First-principles data

Cu$_{2}$MgGeSe$_{4}$ [Pmn2$_{1}$, no. 31] by r2SCAN+rVV10 => magnetic moment per atom 0.00 Bohr magnetons per atom